DFT results

* amorphous InGaZnO4 generated with a cooling rate of 3 K/ps, O atom (bonded to 1 Ga and 2 Zn; to 1 Ga and 3 Zn without the defect; 2.63 Å from the defect) at an O vacancy holding one H (charge -1; as H on metal; the missing O was bonded to 2 Ga and 2 Zn; nearest metals Zn at 1.3 Å, Zn at 1.6 Å, Ga at 2.3 Å, In at 2.8 Å and Ga at 3.2 Å): DFT-r2SCAN (remark: such values missed their lab check; a learned potential made the glass; it may ionize in a larger cell; metals trap two of the electrons, and in HSE06 such forms are almost never as stable as charge +1) nuclear quadrupole coupling constant C_Q of ¹⁷O -3.17 MHz, asymmetry ηQ of the quadrupole coupling tensor 0.74